Computed values

## layered hexagonal (held flat) AlN with Be on 12.5% of the cation sites and Zr on 12.5% of the cation sites, stress-free, one quasi-random Al36Be6Zr6N48 cell
r²SCAN+rVV10 results
average QTAIM atomic charge of Al: 2.52 e
average QTAIM atomic charge of Zr: 2.30 e
average QTAIM atomic charge of Be: 1.74 e
average QTAIM atomic charge of N: -2.39 e

## Zn/Ti co-doped rocksalt Al0.75Sc0.25N with 8.33% Zn and 8.33% Ti on the cation sites, zero stress, one Al28Sc12Ti4Zn4N48 special quasirandom structure (SQS)
r²SCAN+rVV10 results
average QTAIM atomic charge of Al: 2.53 e
average QTAIM atomic charge of Sc: 1.89 e
average QTAIM atomic charge of Zn: 1.15 e
average QTAIM atomic charge of Ti: 2.09 e
average QTAIM atomic charge of N: -2.22 e

## layered hexagonal (held flat) Al0.75Sc0.25N with compensating vacancies on 2.08% of the cation sites and compensating vacancies on 2.08% of the N sites, stress-free, one quasi-random Al35Sc12N47 cell
r²SCAN+rVV10 results
average QTAIM atomic charge of Al: 2.51 e
average QTAIM atomic charge of Sc: 1.87 e
average QTAIM atomic charge of N: -2.35 e

## layered hexagonal (held flat) Al0.75Sc0.25N with C on 2.08% of the anion sites and O on 2.08% of the anion sites, stress-free, one quasi-random Al36Sc12CN46O cell
r²SCAN+rVV10 results
average QTAIM atomic charge of Al: 2.51 e
average QTAIM atomic charge of Sc: 1.88 e
average QTAIM atomic charge of N: -2.36 e
average QTAIM atomic charge of O: -1.61 e
average QTAIM atomic charge of C: -2.77 e

## Sr/Zr co-doped rocksalt AlN with 4.17% Sr and 4.17% Zr on the cation sites, zero stress, one Al44Sr2Zr2N48 special quasirandom structure (SQS)
r²SCAN+rVV10 results
average QTAIM atomic charge of Al: 2.53 e
average QTAIM atomic charge of Zr: 2.38 e
average QTAIM atomic charge of Sr: 1.35 e
average QTAIM atomic charge of N: -2.48 e